- CH₃CHCH* → CH₃CCH* + H* on D0₂₃-ZrAl₃(110), Al-terminated: harmonic transition-state theory on r²SCAN+rVV10//rev-vdW-DF2 (remark: the same calculation in rev-vdW-DF2 missed its lab check on barriers) log10 k_f(200 °C) in s⁻¹ 4.1, log10 k_f(300 °C) in s⁻¹ 5.6, log10 k_f(400 °C) in s⁻¹ 6.7, log10 k_b (s⁻¹ per site, unit coverages) at 300 °C 3.5
- the aqueous reaction H3PO4 + Ta(O)(OH)2(NHTa(O)(OH)2) → Ta(O)(OH)2(OP(O)(OH)2) + Ta(O)(OH)2(NH2), undissociated molecules at 1 mol/L in pure water, no explicit solvent: ωB97M-V/SMD//B3LYP-D4 (remark: checked against only a few measurements) reaction free energy at 25 °C -52.5 kJ/mol, change in electronic energy on reaction -52.9 kJ/mol
- gaseous Si(SiH3)Cl, name: chloro(silyl)silicon: G0W0@ωB97X-D3(BJ)//ωB97X-D3(BJ) (remark: not checked against measurements) vertical ionization energy from occupied level 8 (counted from the HOMO, degenerate levels as one) 25.4 eV
- layered hexagonal ZnO alloyed with Na and Al (8.33% and 8.33% of the cation sublattice, respectively), flat layers imposed, cell and ions relaxed to zero stress, single Zn₄₀Na₄Al₄O₄₈ SQS cell: HSE06 on r²SCAN+rVV10 geometries (remark: this method missed its lab check) computed band gap (counting any defect levels) 2.65 eV
- amorphous In-Ga oxide (In:Ga = 1:5), O atom (neighbours Ga at 1.87 Å (which has 4 O), Ga at 1.93 Å (4 O), Ga at 1.95 Å (5 O); 2.26 Å from the defect) at an O vacancy (charge 0; the missing O was bonded to 1 In and 2 Ga; nearest metals Ga at 1.6 Å, Ga at 2.1 Å, In at 2.2 Å, Ga at 3.0 Å and Ga at 3.3 Å): LAK ΔSCF on r²SCAN geometries (remark: not checked against measurements; a learned potential made the glass) ΔBE(O 1s) relative to the O mean in the defect-free film 0.38 eV
- α-quartz GeO2 (space group P3121), Y on Ge's site next to interstitial H, charge 0, atom: O with 1 Ge at 1.71 Å and 1 Y at 2.07 Å, 2.1 Å from the defect: r²SCAN ΔSCF (remark: such values missed their lab check) E_B(O 1s) − E_B(O 1s, perfect crystal) -1.53 eV, O 1s initial-state CLS vs. defect-free bulk -1.41 eV, ΔE_B(O 1s) due to final-state effects (vs. the pristine host) -0.12 eV
- H-passivated Si₀.₅Ge₀.₅(100)-2×1 (one H on every dimer atom) after an uptake of 4.9 HCl/nm², recoil ejection of H from the surface, PKA: H with 1 H–Ge bond to the surface, depth from topmost atom: 1.98 Å, direction: outward normal, cell: 1.22 nm², temperature: 0 K: r²SCAN molecular dynamics (remark: not checked against measurements) recoil ejection threshold 3.35 eV, threshold recoil energy / frozen-atom removal energy 1.03
- the aqueous cleavage of the Al-N bond of Al(OH)2(H2O)-NH2 (a cluster model of AlN) by HCl, 3 further explicit waters, etchant at 1 mol/L, its parts already together, a path on which the metal first binds the new group: ωB97M-V/C-PCM//B3LYP-D4 (remark: this method missed its lab check; the metal has fewer neighbors than in many solids, so may react far more easily than its film; the metal may hold too few waters; ωB97M-V's barriers on metals are below measured ones) maximum Gibbs energy rise from the reactants or any minimum to a later transition state at 25 °C 39.5 kJ/mol, log10(k_Eyring/s⁻¹) per bond at 25 °C with 1 mol/L pre-associated etchant 5.9
- SnF₄ (001), reaction Sn* + 4 F* + CF3COOH(g) → Sn vacancy + SnF3(CF3COO)(g) + HF(g) at a top Sn atom (originally bonded to 6 F), simulation cell with a 1.65 nm² cross-section parallel to the surface: r²SCAN+rVV10 (remark: this method missed its lab check on which materials etch) net reaction energy per atom removed 4.48 eV
- wurtzite Al₀.₆₇Sc₀.₃₃N with Zn on 2.08% of the cation sites and O on 2.08% of the anion sites, zero stress, one Al₃₁Sc₁₆ZnN₄₇O SQS supercell, coherent switching path through the planar layered-hexagonal structure: r²SCAN c-axis spontaneous polarization, half the polarization change on switching 109.1 μC cm⁻²
- rutile SnO2 (space group P42/mnm), Al on Sn's site next to F on O's site, charge +1, spin 1/2, about Cs symmetry, nucleus: Sn with 6 O at 2.06 to 2.07 Å, 4.62 Å from the atom with the most spin: r²SCAN on HSE06 geometries Voronoi spin population of the atom -0.001 electrons
- wurtzite GaN with 4.17% Be and 4.17% Hf on the cation sublattice, fully relaxed, single Ga₄₄Be₂Hf₂N₄₈ SQS, single domain: r²SCAN (remark: not checked against measurements) elastic modulus C11 348 GPa, elastic modulus C12 131 GPa, elastic modulus C13 100 GPa, elastic modulus C33 376 GPa, elastic modulus C44 94 GPa
- the aqueous cleavage of the Si-N bond of Si(NH2)F2-N(SiH3)2 (a cluster model of silicon nitride) by H3PO4 with H3O⁺, 3 further explicit waters, etchant at 1 mol/L, its parts already together, associative path: ωB97M-V/C-PCM//B3LYP-D4 (remark: this method missed its lab check; no saddle was found, so a constrained structure stands in for it) Gibbs free energy of the first transition state (Si-O bond formation) relative to the separated reactants at 25 °C 13.4 kJ/mol
- initially bare (101̄0) surface of GaN after replacing 3.0 N per nm² with 3 F each, simulation cell with a 0.99 nm² cross-section parallel to the surface: r²SCAN+rVV10 (remark: from a provisional projection) average F–Ga ICOHP of added F bonded to 1 Ga -7.57 eV, avg. F-Ga bond order from ICOBI, added F on 1 Ga 0.73
- β-Si3N4 (space group P63/m), O on N's site next to Si on N's site, charge -1, spin 1/2, on the N site with 3 Si at a mean 1.74 Å and the N site with 3 Si at a mean 1.74 Å, about C1 symmetry, nucleus: Si with 3 N at 1.74 to 1.78 Å and 1 Si at 2.19 Å, 4.72 Å from the atom with the most spin: PBEsol on HSE06 geometries (remark: the isotropic part lacks core polarization) ²⁹Si Fermi contact term -227 MHz, anisotropic ²⁹Si hyperfine constant b (A∥ = a + 2b) -14.4 MHz
- diffusion of the pair of substitutional Mg and a vacancy on Si sites along the (131) twin boundary in C54 TiSi2, a, b, c in order of increasing length: RPBE (remark: not checked against measurements) ΔE_seg (reference: same defect in bulk TiSi₂, negative = segregation favored) -1.62 eV